At the HISS level, the (10-11) face of Cr7Mo6 in #166 (t_film = 12.3 Å) shows a work function of 4.4 eV.